P at the Σ9 (221)[1-10] symmetric tilt grain boundary in fcc Rh (interstitial, 2.31 solute atoms per nm²) was studied in r2SCAN, where its shortest P–Rh interatomic distance equals 2.22 Å, its Q_Bader of solute P equals 0.15 e and its grain boundary expansion relative to the clean boundary, measured along the boundary normal equals 0.24 Å.